Calculated properties

a-In-Ga-O (cation ratio In:Ga = 1:2), Ga atom (bonded to 4 O; 2.90 Å from the defect) at an O vacancy holding one H (charge +1; as H on metal; the missing O was bonded to 1 In and 2 Ga; nearest metals Ga at 1.9 Å, In at 2.2 Å, Ga at 2.3 Å, Ga at 3.1 Å and Ga at 3.7 Å)
functional: DFT (r2SCAN)
remark: not checked against measurements; a learned potential made the glass; without the cell's charged background, about 0.2 eV higher per unit of positive charge; with the core hole its sign may differ
initial-state Ga 1s binding-energy shift (relative to its element's mean in the defect-free film): 0.26 eV
initial-state Ga 1s binding-energy shift (relative to the same atom without the defect): 0.07 eV